Task: estimate the HSE06 result for the (W_Hf + Sr_Hf) complex in m-HfO2 (charge -2, spin 1, about C1 symmetry, nucleus: W with 7 O at 1.95 to 2.24 Å, part of the defect and with the most spin) (remark: transition-metal guests' couplings missed their lab check; much of the isotropic part may be the PAW potential's error; the PAW potential made test molecules' isotropic parts too large; the orbital term is left out, and may be large; the isotropic part lacks core polarization; in a test radical the isotropic part was over 25% off the all-electron value).
Answer: tungsten-183 isotropic HFCC -178 MHz